First-principles data

According to PET-OMAD-S (machine-learned potential), tetragonal PbCd4Se5 in I-4 has a volume per atom of 30 Å^3/atom.

At the HSE06+D3(BJ) level, Hf2TaS5Te in P3m1 (+0.8% biaxial strain in the (0001) plane) shows a calculated energy gap of 0.0 eV.

According to MACE-MPA-0 (machine-learned potential), BaScIn2O6 in R-3 (remark: without LO-TO splitting) has a maximum zone-center phonon frequency (no LO-TO splitting) of 558 1/cm.

According to mBEEF, SiN2 in Pa-3 (-2.4% uniaxial strain along [001]) (remark: doubtful) has a directionally averaged hole effective mass (harmonic mean) of 0.720 m_0.

According to rev-vdW-DF2, hexagonal HfSSe in P63mc has a density of 6.862 g/cm³, an average nearest-neighbour interatomic distance of 2.604 Å, an a of 3.581 Å, a unit-cell edge length c of 12.62 Å and a mean bond length between the Hf site and its 6 nearest neighbours of 2.628 Å.

According to r2SCAN+rVV10, cubic KCdF3 in Pm-3m (remark: doubtful) has a directionally averaged hole effective mass (harmonic mean) of 1.002 m_0.

At the AM05 level, trigonal Ca3SeTe2 in P-3m1 shows a directionally averaged hole effective mass (harmonic mean) of 0.339 m_0, an arithmetic mean of the Voigt and Reuss shear moduli of 27.27 GPa, a VRH Young's modulus of 67.25 GPa, an elastic stiffness coefficient c11 of 75.80 GPa and an elastic stiffness coefficient c12 of 21.94 GPa.

According to GFN1-xTB (tight binding), MgMo5Se8 in F-43m has an elastic stiffness coefficient c11 of 63.41 GPa, an elastic stiffness coefficient c12 of 80.56 GPa and an elastic stiffness coefficient c44 of -17.87 GPa.